Computed values

* wurtzite zinc oxide (No. 186), Pd_Zn center, charge +1, spin 3/2, about C3v symmetry, nucleus: Zn with 4 O at 1.95 to 2.01 Å, 3.3 Å from the atom with the most spin, mean of 6 alike: PBEsol on HSE06 geometries (remark: the isotropic part lacks core polarization) isotropic ⁶⁷Zn hyperfine coupling a -1.52 MHz, axial ⁶⁷Zn hyperfine coupling b (A∥ = a + 2b) -0.51 MHz